compound, symmetry, theory, static ε_r
Ca2Y4SO7, "R3m, #160", r2SCAN+D3(BJ)-ATM, 14.5